Crystal, Space group, Method, Polycrystalline longitudinal sound velocity [km/s], Shear sound speed (polycrystalline) [km/s], Elastic Debye temperature θ_D [K]
monoclinic TiNbVN3, Cm, PBEsol, 9.338, 5.505, 856.4
rhombohedral TaNiSi4, R-3m, PBEsol, 6.243, 3.320, 451.6
Co2FeAl, P4/mmm, PBEsol, 6.812, 3.783, 561.9
Mg2CdHgSe4, I-4, HISS+SOC, 3.858, 1.858, 206.6
Mn2Pt3Cu, P4/mmm, r2SCAN, 4.434, 2.307, 316.6
cubic Hf3TaCN3, Pm-3m, SevenNet-l3i5 (machine-learned potential), 5.715, 3.048, 448.1
orthorhombic HfMoSi, Ima2, PBEsol, 5.705, 3.236, 424.8
Zr3TiO, Pm-3m, PET-OMat-S (machine-learned potential), 5.667, 2.913, 370.2